Simulation summary

When tetragonal Al4Co5Nb (P4/mmm) is calculated with DFT-HSE06, the electronic DOS in a window of about ±0.4 eV centered on the Fermi energy is 0.237 states/eV per atom.
When a Sr_Ca center in monoclinic RhLa2CaBa (P2/m) (on 1 of 6 sublattice sites) is calculated with DFT-r2SCAN, the electronic DOS in a window of about ±0.4 eV centered on the Fermi energy is 0.974 states/eV per atom.
We ran HSE06+D3(BJ) on a Si_Ga center (site 5 of 6) in trigonal Ga6TeSe2S3 (P3m1) (16.7% Si doping) and found that its calculated largest spacing between adjacent energy levels near the Fermi level is 1.274 eV and its calculated energy of the lowest unoccupied state relative to the highest occupied state is 0.000 eV.
When the (110) surface of orthorhombic Al3Ir (Pnma) (slab thickness = 7.8 Å) is calculated with rMS-RPBEl, the electronic DOS in a window of about ±0.2 eV centered on the Fermi energy is 0.348 states/eV per atom.
We ran DFT-PBEsol on the (101) surface of tetragonal PtTa2 (I4/mmm) (slab thickness = 13.7 Å) and found that its E_surf is 2.8 J/m².
We ran optB86b-vdW on orthorhombic Cu2GeS3 (Imm2) (remark: doubtful: the average over energy may be far from the value at the Fermi level itself, and can even change the other way) and found that its electronic DOS in a window of about ±0.4 eV centered on the Fermi energy is 0.131 states/eV per atom.
We ran DFT-r2SCAN on monoclinic Al8AuCu3Ca (C2/m) and found that its electronic DOS in a window of about ±0.4 eV centered on the Fermi energy is 0.215 states/eV per atom.
We ran DFT-PBEsol on a Sn_Ni center in cubic NiTi2 (Fd-3m) (on 1 of 8 sublattice sites) and found that its electronic DOS in a window of about ±0.4 eV centered on the Fermi energy is 1.356 states/eV per atom.
When rhombohedral Tl2Pd3Se2 (R-3m) is calculated with r2SCAN+SOC, the average volume per atom is 21 Å³/atom.
When a neutral Cs_i center in orthorhombic GaCsH4 (Pnma) (48 atoms per supercell) is calculated with DFT (LDA), the calculated largest spacing between adjacent energy levels near the Fermi level is 4.090 eV and the calculated energy of the lowest unoccupied state relative to the highest occupied state is 0.000 eV.
When In substituting for Hg in Cu2HgSnSTe3 (Cm) (1 in 4) is calculated with WC (remark: doubtful: it includes the strain energy of another functional's geometry), the energy of substitution is -0.1 eV.
When trigonal NiPdGe (P31m) is calculated with DFT-r2SCAN, the a is 6.223 angstrom and the lattice constant c is 3.588 angstrom.
When orthorhombic CuCoCa2O4 (Cmmm) is calculated with WC, the electronic DOS in a window of about ±0.4 eV centered on the Fermi energy is 0.487 states/eV per atom, the spin polarization near EF is -53.51 % and the max. atomic spin moment ms is 2.299 μ_B.
When a Sb_Ge center in tetragonal Ta2HfGe2 (P4/mbm) (on 1 of 12 sublattice sites) is calculated with mBEEF (remark: doubtful: it includes the strain energy of another functional's geometry), the energy of substitution is 1.6 eV.
When a Sn_Mg center (next to 12 Cu, 1 In and 3 Mg) in trigonal InCu8Mg3 (P3m1) (on 1 of 9 sublattice sites) is calculated with DFT-HSE06, the electronic DOS in a window of about ±0.4 eV centered on the Fermi energy is 0.253 states/eV per atom.
When a sheet of monoclinic MoW2S4Te2 (Cm) (2L) is calculated with r2SCAN+D3(BJ), the effective mass of electrons is 0.54 m₀.